Zr5Te3S (Cm) by PBEsol -> volume 23.1 Å³/atom
Ca6SiGeO2 (#225) by BEEF-vdW -> volume 21.4 Å³/atom